| Formula | Symmetry | System | Functional | Remark | Result |
|---|---|---|---|---|---|
| pristine α-Al2O3(0001) | - | F atom (bonded to Mo, and to Al of the surface; one of 2 alike) of intact adsorbed MoF6, adsorption density 0.73 nm⁻² | HSE06 ΔSCF on r²SCAN+rVV10 geometries | not checked against measurements; partly dissociated, with a bond stretched by over 18%; at best metastable, as a reacted form is lower; a bond of the surface opens | F 1s XPS chemical shift referenced to the F atom bonded to Mo in the free MoF6 molecule -2.20 eV |
| monoclinic hafnium oxide | P21/c | complex of F substituting for O and F substituting for O (FO–FO), charge 0, on the O site with 3 Hf at 2.04 to 2.14 Å, atom: F with 3 Hf at 2.20 to 2.29 Å, 1 F at 2.27 Å and 5 O at 2.55 to 2.77 Å, part of the defect | PBEsol ΔSCF on r²SCAN geometries | such values missed their lab check, which had only other elements | F 1s core-level shift with respect to F_O in the +1 charge state -1.30 eV |